{"compound": "LiBeAs", "space_group": "P4/nmm", "method": "LDA", "lattice constant a [Å]": 3.682, "c-axis length [Å]": 6.069, "ρ_calc [g/cc]": 3.668, "average nearest-neighbour interatomic distance [Å]": 2.396, "smallest first-neighbour distance of arsenic [Å]": 2.298, "largest As–ligand distance in the first coordination shell [Å]": 2.298, "experimental value": "a = 3.749, c = 6.219 Å (ZrSiS type, single crystal, X-ray diffraction), density = 3.41 g/cm³ (ZrSiS type, single crystal)"}
{"compound": "AlInAs2", "space_group": "P-3m1", "method": "rVV10", "lattice constant a [Å]": 4.029, "c-axis length [Å]": 15.03, "ρ_calc [g/cc]": 4.585, "average nearest-neighbour interatomic distance [Å]": 2.625, "smallest first-neighbour distance of aluminum [Å]": 2.433, "largest Al–ligand distance in the first coordination shell [Å]": 2.433}